Formula  Symmetry  Case  Functional  Remark  Result
atomic Al incorporated interstitially in silicon-rich a-SiN:H ([H] = 13 at.%)  -  net charge +1, Fermi energy at midgap, cell average over ground-state sites  DD-PBE0 on r2SCAN geometries  not checked against measurements; the glass is a bond-switching model  solution energy referenced to the isolated Al atom -3.06 eV
MoP  P-6m2  interstitial Ru  PBEsol on r2SCAN geometries  not checked against measurements  solution energy of Ru relative to bulk Ru 5.60 eV
CoSi  P213  F trapped at a vacancy of Si, F next to 6 Co and 3 Si, including the vacancy's formation, F taken from HF with release of H2, removed Si referred to the pure element  r²SCAN  not checked against measurements  solution energy without ZPE correction 5.03 eV; dissolution energy including zero-point vibrational energy 4.95 eV
Mo2C  Pbcn  Ni on Mo's site, rich limits set by the pure elements or spontaneous vacancies, ignoring other compounds  optB86b-vdW on r2SCAN geometries  not checked against measurements  Ni impurity formation energy in the Mo-rich limit, referenced to bulk Ni 1.13 eV; Ni impurity formation energy in the C-rich limit, referenced to bulk Ni 0.85 eV
tantalum carbide (TaC)  Fm-3m  N interstitial (N_{i}), energetically favored site, nitrogen surrounded by 1 C, supplied by NH3 decomposition giving off H2  r²SCAN  not checked against measurements  solution energy without ZPE correction 4.89 eV; dissolution energy including zero-point vibrational energy 4.51 eV
platinum dialuminide (PtAl2)  Fm-3m  V_Pt–O complex, O uptake from H2O with H2 evolution, at a site bordered by 3 Al, counting the cost of creating the vacancy by moving one Pt to its elemental phase  r2SCAN+rVV10 on rescaled r2SCAN geometries  not checked against measurements  solution energy without ZPE correction 2.14 eV; zero-point-corrected dissolution energy (zero-point term from r²SCAN) 1.90 eV
molybdenum (Mo)  Im-3m  S interstitial (S_{i}), most favorable position, S 6-fold coordinated by Mo, with respect to S in gaseous S2  r²SCAN  not checked against measurements  solution energy without ZPE correction 3.35 eV; dissolution energy including zero-point vibrational energy 3.41 eV
densified form of amorphous SiO2  -  one HF molecule, most favorable site in one cell, center to nearest glass atom 2.6 Å before insertion, shortest contact after insertion 1.85 Å for H–O  r2SCAN on r2SCAN+rVV10 geometries  not checked against measurements; the glass is a bond-switching model  insertion energy (from the gas phase, negative when bound) -0.31 eV
ditantalum nitride (Ta2N)  P-31m  Co replacing Ta (CoTa), chemical-potential range limited by precipitation of the pure elements or by vacancies forming spontaneously, without other compounds as competing phases  optB86b-vdW on r2SCAN geometries  not checked against measurements  Co impurity formation energy in the Ta-rich limit, referenced to bulk Co 2.35 eV; Co impurity formation energy in the N-rich limit, referenced to bulk Co 0.81 eV
titanium disilicide (TiSi2)  Fddd  V_Ti–Cl complex, 4 Ti and 6 Si around Cl, one Si hop giving V_Si + Si_Ti, vacancy E_f included, Cl uptake from HCl with H2 evolution, removed Ti relative to its elemental phase  r2SCAN+rVV10 on rescaled r2SCAN geometries  not checked against measurements  solution energy without ZPE correction 5.78 eV; zero-point-corrected dissolution energy (zero-point term from r²SCAN) 5.77 eV
titanium diboride (TiB2)  P6/mmm  Ru replacing B (RuB)  r²SCAN  not checked against measurements; may not be converged with the cell's size  solution energy of Ru relative to bulk Ru and bulk B 7.36 eV
tungsten (W)  Im-3m  substitutional Ti (TiW)  RPBE on r2SCAN geometries  not checked against measurements  solution energy of Ti relative to bulk Ti -0.75 eV
titanium nitride (TiN)  Fm-3m  B interstitial (B_{i}), ground-state site, B source: B2H6, by-product: H2  r2SCAN+rVV10 on rescaled r2SCAN geometries  not checked against measurements  solution energy without ZPE correction 5.44 eV; zero-point-corrected dissolution energy (zero-point term from r²SCAN) 5.15 eV
additional molybdenum atom in the amorphous Ta50Si20N30 matrix  -  largest interstitial voids as initial sites, relaxed, arithmetic mean over sites  r²SCAN  not checked against measurements; a learned potential made the glass; the glass settled further at some sites  solution energy relative to bulk Mo 0.17 eV
tungsten mononitride (WN)  Pm-3m  Co replacing W (CoW), chemical-potential range limited by precipitation of the pure elements or by vacancies forming spontaneously, without other compounds as competing phases  RPBE on r2SCAN geometries  not checked against measurements  Co impurity formation energy in the W-rich limit, referenced to bulk Co 1.99 eV; Co impurity formation energy in the N-rich limit, referenced to bulk Co 1.52 eV
RuTi  Pm-3m  Mo replacing Ti (MoTi), chemical-potential range limited by precipitation of the pure elements or by vacancies forming spontaneously, without other compounds as competing phases  r²SCAN  not checked against measurements  Mo impurity formation energy in the Ru-rich limit, referenced to bulk Mo 0.48 eV; Mo impurity formation energy in the Ti-rich limit, referenced to bulk Mo 2.17 eV
organosilicate glass (SiCOH) with two methyl groups to three Si (modelled as Si27C18O45H54)  -  one Kr atom, at one cell's lowest site, centred 3.12 Å from the nearest atom of the undisturbed glass, closest contact Kr to H 3.15 Å  r2SCAN on r2SCAN+rVV10 geometries  not checked against measurements; the glass is a bond-switching model  insertion energy (from the gas phase, negative when bound) -0.07 eV
cobalt disilicide (CoSi2)  Fm-3m  Mg replacing Co (MgCo), chemical-potential range limited by precipitation of the pure elements or by vacancies forming spontaneously, without other compounds as competing phases  optB86b-vdW on r2SCAN geometries  not checked against measurements  Mg impurity formation energy in the Co-rich limit, referenced to bulk Mg 3.61 eV; Mg impurity formation energy in the Si-rich limit, referenced to bulk Mg 2.27 eV
ruthenium aluminide (RuAl)  Pm-3m  Li replacing Al (LiAl), chemical-potential range limited by precipitation of the pure elements or by vacancies forming spontaneously, without other compounds as competing phases  optB86b-vdW on r2SCAN geometries  not checked against measurements  Li impurity formation energy in the Ru-rich limit, referenced to bulk Li 1.19 eV; Li impurity formation energy in the Al-rich limit, referenced to bulk Li 2.45 eV
Ti2AlC  P63/mmc  Ag replacing C (AgC)  PBEsol on r2SCAN geometries  not checked against measurements  dissolution energy of Ag with bulk Ag and diamond as reference states 4.33 eV
Nb  Im-3m  Ru on Nb's site  PBEsol on r2SCAN geometries  not checked against measurements  solution energy of Ru relative to bulk Ru -0.97 eV
interstitially incorporated Co in H-containing amorphous SiOCN (11% H)  -  net charge -1, Fermi energy at midgap, cell average over ground-state sites  PBEsol on r2SCAN geometries  not checked against measurements; the glass is a bond-switching model; this method may prefer other sites  solution energy relative to bulk Co 3.23 eV; solution energy referenced to the isolated Co atom -2.59 eV
additional beryllium atom in the amorphous InGaZnO4 matrix  -  net charge +2, Fermi energy at midgap, cell average over ground-state sites  r²SCAN  not checked against measurements; a learned potential made the glass  solution energy relative to bulk Be -5.11 eV; solution energy referenced to the isolated Be atom -8.90 eV
niobium diboride (NbB2)  P6/mmm  Ru replacing Nb (RuNb)  RPBE on r2SCAN geometries  not checked against measurements  solution energy of Ru relative to bulk Ru and bulk Nb 2.32 eV
molybdenum mononitride (MoN)  Pnma  Al replacing Mo (AlMo), chemical-potential range limited by precipitation of the pure elements or by vacancies forming spontaneously, without other compounds as competing phases  optB86b-vdW on r2SCAN geometries  not checked against measurements; the perfect host can distort, which makes this less sure  Al impurity formation energy in the Mo-rich limit, referenced to bulk Al -0.33 eV; Al impurity formation energy in the N-rich limit, referenced to bulk Al -1.41 eV
titanium carbide (TiC)  Fm-3m  Cu replacing Ti (CuTi)  PBEsol on r2SCAN geometries  not checked against measurements  solution energy of Cu relative to bulk Cu and bulk Ti 6.43 eV
rhenium (Re)  P63/mmc  substitutional Cu (CuRe)  PBEsol on r2SCAN geometries  not checked against measurements  solution energy of Cu relative to bulk Cu 0.78 eV
an extra Cu atom in amorphous TeO2  -  charge +2, Fermi level at mid-gap, mean over cells' lowest sites  DD-PBE0 on r2SCAN geometries  not checked against measurements; a learned potential made the glass  solution energy referenced to the isolated Cu atom -2.71 eV
hydrogenated amorphous silicon, with 10% H (modelled as H12Si108)  -  one triplet O2 molecule, at one cell's lowest site, centred 2.51 Å from the nearest atom of the undisturbed glass, closest contact O to H 2.53 Å  rev-vdW-DF2 on r2SCAN+rVV10 geometries  not checked against measurements; a learned potential made the glass; the search can miss sites where the gas takes an electron or reacts; for the intact gas, which may also react with the glass; another electronic state may be lower  insertion energy (from the gas phase, negative when bound) -0.27 eV
scandium trialuminide (Al3Sc)  Pm-3m  V_Al–O complex, O coordinated by 3 Al and 2 Sc, vacancy formation energy included, O from H2O releasing H2, removed Al referenced to elemental Al  PBEsol on rescaled r2SCAN geometries  not checked against measurements  solution energy without ZPE correction 0.87 eV; zero-point-corrected dissolution energy (zero-point term from r²SCAN) 0.64 eV
amorphous Si2N2O  -  one Kr atom, at one cell's lowest site, centred 2.68 Å from the nearest atom of the undisturbed glass, closest contact Kr to N 2.81 Å  PBE0-D3(BJ) on r2SCAN+rVV10 geometries  not checked against measurements; a learned potential made the glass; bonds of the glass change; counted from a lower form of the glass  insertion energy (from the gas phase, negative when bound) 0.52 eV
amorphous Al3O3N  -  one He atom, at one cell's lowest site, centred 2.26 Å from the nearest atom of the undisturbed glass, closest contact He to O 2.35 Å  r2SCAN on r2SCAN+rVV10 geometries  not checked against measurements; a learned potential made the glass  insertion energy (from the gas phase, negative when bound) 0.39 eV